Simulation summary

| Compound | Space group | Theory | Theoretical bandgap energy [eV] |
|---|---|---|---|
| Ag2MgS4Sn | P-42m | r²SCAN | 0.94 |
| Ir3Lu2Si5 | Ibam | r²SCAN | 0.00 |